Computed values

Crystal & Space group & Case & Method & Remark & Result \\
\hline
Mo3Te4 & R-3 & Mn substituting for Mo, 1 in 12 & PBEsol & - & theoretical E$_{LUMO}$ − E$_{HOMO}$ 0.000 eV \\
SrGaAlSe4 & No. 125 & (101) surface, 7.2 Å film & r²SCAN+rVV10 & - & E$_{vac}$ − E$_{CBM}$ 3.50 eV \\
L12 TiRh$_3$ & - & (1 1 1)-oriented surface, d$_{slab}$ = 11.0 Å & HSEsol & - & work function φ 4.62 eV \\
orthorhombic Ca$_2$CuZn$_4$Ge$_3$ & C222 & Si incorporated on the Ge sublattice (Si$_{Ge}$) (4-fold site), 1-in-9 replacement & PBEsol & - & energy of substitution 0.07 eV \\
monoclinic In$_2$Al$_2$AsSb$_3$ & Cm & Te incorporated on the As sublattice (Te$_{As}$) (next to 3 Al and 1 In), 1-in-6 replacement & LDA & doubtful & total spin moment m$_s$ of the cell 0.086 Bohr magnetons; largest atomic spin magnetic moment 0.003 Bohr magnetons \\
monoclinic VW$_3$Cr$_2$B$_4$ & C2 & - & HSE06 & - & density of states N(E) averaged over approximately E$_F$ ± 0.4 eV 0.335 states/eV per atom \\
BaCrSeO6 & C2 & neutral Ba interstitial, 27-atom cell & r2SCAN & - & maximum atomic displacement in the host lattice 0.467 angstrom \\
Zr2Se & P63/mmc & - & r²SCAN+D3(BJ)-ATM & - & density of states N(E) averaged over approximately E$_F$ ± 0.4 eV 0.550 states/eV per atom \\
monoclinic CoPt$_2$Ni$_3$ & Cm & - & HISS & - & density of states N(E) averaged over approximately E$_F$ ± 0.2 eV 0.198 states/eV per atom; electron spin polarization in an energy window around E$_F$ 4.73 %; largest atomic spin magnetic moment 2.260 Bohr magnetons \\
rhombohedral In$_4$GaTe$_3$Se$_2$ & R$\bar{3}$m & (11$\bar{2}$0)-oriented surface, d$_{slab}$ = 4.2 Å & PBEsol & - & surface energy 0.23 J/m2 \\
trigonal In$_2$Al$_2$NP$_3$ & P3m1 & - & r2SCAN & - & cell parameter a 3.857 angstrom; lattice constant c 12.71 angstrom; density ρ 3.962 g/cm^3; average nearest-neighbour interatomic distance 2.305 angstrom; minimum nearest-neighbour distance 2.169 angstrom \\
monoclinic V$_2$MoS$_6$ & C2/m & freestanding sheet, thickness of 2 layers & rVV10 & - & work function φ 5.83 eV \\
OsGe & P213 & - & HSE06 & - & theoretical VBM–CBM gap 0.96 eV \\
AgIn2 & Fm-3m & neutral Ag vacancy, 24-atom cell, Ag-rich & PBEsol & - & formation enthalpy 0.59 eV \\
monoclinic LaZnHfAs$_3$ & P2$_1$/m & - & r2SCAN & - & cell parameter a 8.074 angstrom; b lattice parameter 3.972 angstrom; lattice constant c 8.933 angstrom \\
monoclinic Sn$_2$TiS$_4$Te$_2$ & C2/m & - & r²SCAN+D3(BJ) & - & mean Te–neighbor distance (3 nearest neighbors) 2.817 angstrom \\